{"formula": "insertion reaction of AlH with the H₃C–SiH₃ σ bond", "xc": "CCSD(T) (PySCF, basis: cc-pV(T+d)Z)", "activation barrier for insertion [kJ/mol]": 134.42}
{"formula": "insertion reaction of AlCl with the H₃Si–SiH₃ σ bond", "xc": "CCSD(T) at the basis limit", "activation barrier for insertion [kJ/mol]": 134.00, "overall reaction energy [kJ/mol]": -65.06, "S–T gap of the attacking species [kJ/mol]": 290.86}
{"formula": "B for Si in plane 3 (site 2, with 4 Si as neighbours) at a contact of amorphous Ti0.50Si0.50 on Si, sample 1", "xc": "r2SCAN", "volume expansion caused by the dopant [Å³]": -12.6, "residual energy E_res after removing the dopant [eV]": 0.00023, "residual volume change after dopant removal (absolute value) [Å³]": 0.071}
{"formula": "(10-14) grain boundary in ruthenium with carbon occupying interstitial position 1", "xc": "r2SCAN", "segregation energy normalized by the number of defects [eV]": -1.66, "E_GB [J m-2]": 0.87, "excess free volume [angstrom]": 0.385, "GB resistance-area product (RA) [fΩ m²]": 0.675}
{"formula": "Si hopping along Si¹⁺-Si²⁺-O at a Si(110)/SiO2 interface, model C (entry 38: Si-Si 2.36 Å, Si-O-Si 139°)", "xc": "HSE06", "migration barrier height ΔE_m [eV]": 0.22}
{"formula": "O on V(110) exposed to 100 L O₂ at 250 K", "xc": "the mean of r²SCAN and BEEF-vdW", "remark": "a bulk oxide is more stable", "differential adsorption energy of atomic oxygen at the coverage reached [eV]": -2.47, "average O adsorption energy [eV]": -4.30}
{"formula": "Si²⁺ → Si³⁺ → O hop of O in Si(001)/SiO₂ interface model B (entry 16, Si–Si = 2.32 Å, Si–O–Si = 138°)", "xc": "HSE06 (CP2K, on a learned potential's structure)", "formation energy with the atom's chemical potential taken in crystalline Si [eV]": -1.91}
{"formula": "P for Ge in the film (site 3, with 1 Ti and 3 Ge as neighbours) at a contact of amorphous Ti0.50(Si,Ge)0.50 on Si0.5Ge0.5, sample 11", "xc": "HSE06 + spin-orbit coupling", "E_seg (bulk → site) [eV]": -1.25, "ΔSBH for electrons [eV]": -0.043}
{"formula": "Cu Σ5(100) twist GB containing a vacancy at the expanded site", "xc": "r²SCAN (our DFT code, on a learned potential's structure, mesh ang: 32)", "segregation energy normalized by the number of defects [eV]": -0.746, "E_GB [J m-2]": 1.075}
{"formula": "atomic oxygen on a +8% strained Fe(110) surface", "xc": "RPA (VASP)", "ΔE_ads(O, θ = 1/4 ML) [eV]": -3.05}
{"formula": "Σ9(221) grain boundary in Cu with substitutional S at the tight site", "xc": "PET-MAD (a learned potential)", "segregation energy normalized by the number of defects [eV]": -0.24, "excess free volume [angstrom]": 1.03}
{"formula": "P for Si in plane 3 (site 1, with 4 Si as neighbours) at a contact of amorphous Ti0.50Si0.50 on Si, sample 14", "xc": "HSE06 + spin-orbit coupling", "E_seg (bulk → site) [eV]": -0.33, "ΔSBH for electrons [eV]": -0.170}